gas-phase reaction SiH2I2 + HBr → SiH2BrI + HI by ωB97X-D3(BJ) -> length of the new silicon–bromine bond in the first reaction product 2.20 Å, Mayer bond order between the newly bonded Si and Br atoms in the first product 1.17, charge on Si in the first product from Hirshfeld population analysis 0.27 e, length of the newly formed H–I bond in the second product 1.61 Å, Mayer bond order of the second product's new hydrogen–iodine bond 0.99